{"formula": "Cd3 S2 Te3 Zn2", "sg": "Imm2, #44", "xc": "PBEsol+D3", "mixing energy relative to Cd5S2Te3 and Zn5S2Te3 in the Imm2 structure [meV per atom]": -3.655}